Calculated properties

| crystal | space group | method | electronic density of states near the Fermi level (within about 0.4 eV) [states/eV per atom] |
|---|---|---|---|
| Cu4Ni4Zn | I4/mmm, no. 139 | HSE | 0.488 |
| Al9CoMo2 | P1, no. 1 | HISS | 0.245 |